Computed values

Task: estimate the harmonic transition-state theory on r2SCAN+rVV10//rev-vdW-DF2 result for the reaction H2* → 2 H* on Mo(110) precovered with 1.7 PhMe per nm² (1.75 nm² cell) (remark: the same calculation in rev-vdW-DF2 missed its lab check on clean surfaces' barriers; the search may have missed a lower arrangement of the layer).
Answer: log10 of the forward rate constant in s⁻¹ (200 °C) 13.0, log10 of the forward rate constant in s⁻¹ (300 °C) 13.1, log10 of the forward rate constant in s⁻¹ (400 °C) 13.1, log10 of the backward rate constant in s⁻¹ (300 °C, per site at unit coverages) 3.2 and log10 of the reaction probability per collision from the gas (300 °C, if the layer doesn't block it) 0.0

Task: estimate the harmonic transition-state theory on rev-vdW-DF2 result for dissociation of adsorbed cyclo[CCH2CH2CHCHCH2CHCH] into cyclo[CCH2CH2CHCCH2CHCH]* and H* on Rh(100) (remark: this method missed its lab check on barriers).
Answer: log10 of the forward rate constant in s⁻¹ (200 °C) 11.1, log10 of the forward rate constant in s⁻¹ (300 °C) 11.5, log10 of the forward rate constant in s⁻¹ (400 °C) 11.7 and log10 of the backward rate constant in s⁻¹ (300 °C, per site at unit coverages) 8.2

Q: What does harmonic transition-state theory on optB88-vdW//rev-vdW-DF2 give for adsorbed Ru(acac)2(CO)2 → adsorbed Ru(acac)(CO)2 + adsorbed acac on Ru(0001) pre-covered by NH at 5.7 nm⁻² (1.59 nm² cell, acac: acetylacetonate) (remark: the same calculation in rev-vdW-DF2 missed its lab check on clean surfaces' barriers; DFT didn't follow the whole path; may be too fast, as any rise to the separated fragments isn't counted)?
A: The log10 of the forward rate constant in s⁻¹ (200 °C) is 5.2, the log10 of the forward rate constant in s⁻¹ (300 °C) is 6.8 and the log10 of the forward rate constant in s⁻¹ (400 °C) is 7.9.

Task: estimate the harmonic transition-state theory on RPBE//rev-vdW-DF2 result for the reaction Ir(CH2CHCHCH2)(Cp)* → Ir(Cp)* + CH2CHCHCH2* on Ir(100) (remark: the path may rise further; only an estimate, as no saddle converged; the reactant is unbound in this method, so this means little).
Answer: log10 of the forward rate constant in s⁻¹ (200 °C) -4.6, log10 of the forward rate constant in s⁻¹ (300 °C) -1.5 and log10 of the forward rate constant in s⁻¹ (400 °C) 0.7

Q: What does harmonic transition-state theory on rev-vdW-DF2 give for dissociation of adsorbed Si3H8 into SiH3SiHSiH3* and H* on Si-terminated MoSi2(112) (tetragonal phase) bearing 1.8 C6H6 per nm² (1.65 nm² cell) (remark: this method missed its lab check on clean surfaces' barriers)?
A: The log10 of the forward rate constant in s⁻¹ (200 °C) is 5.0, the log10 of the forward rate constant in s⁻¹ (300 °C) is 6.1, the log10 of the forward rate constant in s⁻¹ (400 °C) is 6.8 and the log10 of the reaction probability per collision from the gas (300 °C, if the layer doesn't block it) is -4.5.